First-principles data

clean β2(2×4)-reconstructed GaAs(001), reaction Si2H6(g) → SiH3* + SiH3* (dissociative adsorption) at the two atoms of one dimer (bare As and bare As), first-layer dimer, supercell area 2.55 nm² by HSE06-D3(BJ)//r2SCAN+rVV10 (remark: not checked against measurements) → adsorption energy before reaction (negative if bound) -0.74 eV, reaction energy ΔE, separated reactants → product 0.65 eV
P adsorbed on Mo(110), P areal density 1.8 nm⁻², minimum-energy site by RPBE on rescaled rev-vdW-DF2 geometries (remark: the same calculation in rev-vdW-DF2 missed its lab check on pure metals) → E_ads(P) vs. PH3(g) − 3/2 H2(g) (exothermic if < 0) -2.05 eV
gaseous RhH2Cl, name: chlorodihydridorhodium by binary-encounter-Bethe (BEB) theory on G0W0 levels//ωB97X-D3(BJ) (remark: not checked against measurements; a species has a lower, rearranged form) → ionization rate constant Kiz for Maxwellian electrons at Te = 2 eV 3.8e-16 m³/s, ionization rate constant Kiz for Maxwellian electrons at Te = 3 eV 2.9e-15 m³/s, ionization rate constant Kiz for Maxwellian electrons at Te = 5 eV 1.8e-14 m³/s, ionization rate constant Kiz for Maxwellian electrons at Te = 10 eV 8.4e-14 m³/s
a bilayer of MoSiGeN4 (N-Si-N-Mo-N-Ge-N from the bottom) in AbBcBbA CaAbAaC stacking, sites lettered from the bottom, anions in capitals by HSE06 on r2SCAN+rVV10 geometries (remark: not checked against measurements) → Γ-point valence band edge referenced to the upper vacuum level -6.180 eV, contribution of layer 1 from the bottom to the valence band maximum 1 %, contribution of layer 2 from the bottom to the valence band maximum 99 %, EC(K) − E_vac,top -4.970 eV, share of the CBM partial charge density in layer 1 from the bottom 100 %, share of the CBM partial charge density in layer 2 from the bottom 0.00 %